Calculated properties

formula	symmetry	case	theory	remark	result
SiO₂	P3₁21	alpha-quartz lattice, isotropic in-plane tensile strain on (112̄0), stress-free in the perpendicular direction	r2SCAN	-	strain normal to the plane (at 0.8% biaxial strain) -0.2 %; strain normal to the plane (at 2% biaxial strain) -0.3 %; strain normal to the plane (at 4% biaxial strain) -0.1 %; strain normal to the plane (at 4.5% biaxial strain) 0.0 %; strain normal to the plane (at 5% biaxial strain) 0.2 %; strain normal to the plane (at 6% biaxial strain) -0.5 %
amorphous-phase InGaZnO₄	-	O atom (bonded to 1 In and 2 Zn; to 1 In and 3 Zn without the defect; 1.88 Å from the defect) at interstitial H (charge +1; as a hydroxyl; nearest metals Zn at 2.4 Å, Zn at 2.5 Å, Zn at 2.6 Å, In at 2.7 Å and Zn at 2.9 Å)	r2SCAN	not checked against measurements; a learned potential made the glass; includes a lasting rearrangement of the glass; without the cell's charged background, about 0.2 eV higher per unit of positive charge; with the core hole its sign may differ	initial-state O 1s binding-energy shift (relative to its element's mean in the defect-free film) -0.28 eV; initial-state O 1s binding-energy shift (relative to the same atom without the defect) -0.04 eV
free-standing (110)-oriented film of polar orthorhombic HfO₂ (Pmn21, 5 cation layers thick)	-	O exchanged for NH on both surfaces at 2 per 47 Å² each, indexed to lattice parameters 3.4, 5.1 and 3.8 Å	r2SCAN+rVV10	not checked against measurements	mean cation Bader charge in cation layer 1 (counted from the surface, mean of both faces) 2.58 e; mean cation Bader charge in cation layer 2 (counted from the surface, mean of both faces) 2.65 e; mean cation Bader charge in cation layer 3 (counted from the surface, mean of both faces) 2.66 e
the reaction CH3C(C)CHC* → CH2C(C)CHC* + H* on Ru(0001)	-	-	harmonic transition-state theory on RPBE//rev-vdW-DF2	-	log10 of the forward rate constant in s⁻¹ (200 °C) 3.5; log10 of the forward rate constant in s⁻¹ (300 °C) 5.1; log10 of the forward rate constant in s⁻¹ (400 °C) 6.2; log10 of the backward rate constant in s⁻¹ (300 °C, per site at unit coverages) 6.1